Simulation summary

Task: estimate the DFT (r2SCAN) result for SrMgAu₁₀ in Pmmm.
Answer: average volume of strontium atoms by Bader partitioning 19.0 Å3, average volume of magnesium atoms by Bader partitioning 9.0 Å3 and average volume of gold atoms by Bader partitioning 22.0 Å3

Q: What does DFT (r2SCAN) give for Zr₄CuZn in P4/mmm?
A: The average volume of zirconium atoms by Bader partitioning is 18.8 Å3, the average volume of copper atoms by Bader partitioning is 20.1 Å3 and the average volume of zinc atoms by Bader partitioning is 21.1 Å3.

Task: estimate the r²SCAN+rVV10 result for C6H12ClNO2 in P21.
Answer: average volume of carbon atoms by Bader partitioning 7.5 Å3, average volume of hydrogen atoms by Bader partitioning 5.4 Å3, average volume of oxygen atoms by Bader partitioning 18.3 Å3, average volume of nitrogen atoms by Bader partitioning 10.5 Å3 and average volume of chlorine atoms by Bader partitioning 33.1 Å3

Task: estimate the DFT (r2SCAN) result for Ag₂Zn₃Ga₈ in Cmmm.
Answer: average volume of silver atoms by Bader partitioning 20.7 Å3, average volume of zinc atoms by Bader partitioning 15.0 Å3 and average volume of gallium atoms by Bader partitioning 18.5 Å3

Q: What does DFT (r2SCAN) give for CaGa₂Al in Cmcm?
A: The average volume of calcium atoms by Bader partitioning is 14.0 Å3, the average volume of gallium atoms by Bader partitioning is 25.2 Å3 and the average volume of aluminum atoms by Bader partitioning is 16.1 Å3.

Task: estimate the r²SCAN+U result for CaNi4O8 in R-3m.
Answer: average volume of calcium atoms by Bader partitioning 13.3 Å3, average volume of nickel atoms by Bader partitioning 7.2 Å3 and average volume of oxygen atoms by Bader partitioning 13.4 Å3

Q: What does DFT (r2SCAN) give for GdCu2Zn3 in P6/mmm?
A: The average volume of gadolinium atoms by Bader partitioning is 18.1 Å3, the average volume of copper atoms by Bader partitioning is 14.9 Å3 and the average volume of zinc atoms by Bader partitioning is 15.7 Å3.

Q: What does r²SCAN+U give for Co₃(AsO₄)₂ in I4̄?
A: The average volume of cobalt atoms by Bader partitioning is 9.3 Å3, the average volume of arsenic atoms by Bader partitioning is 7.6 Å3 and the average volume of oxygen atoms by Bader partitioning is 13.0 Å3.